{"formula": "cubic CoSi2 (cobalt disilicide)", "sg": "#225", "case": "cleavage fracture on a (111) plane decorated with Ru_Co substitutional defects, fluorite-type structure, 2.05 Ru per nm² (1 per 4 primitive surface cells), charge-neutral cell, cleaved between atomic planes 1.53 Å apart, Si-terminated on both sides", "xc": "r2SCAN meta-GGA", "remark": "not checked against measurements", "change in the rigid work of separation per Ru atom (from the pure crystal's) [eV]": -0.40, "peak traction (in rigid separation) [GPa]": 29.5, "relative change in the peak traction (from the pure crystal's) [%]": -4.0}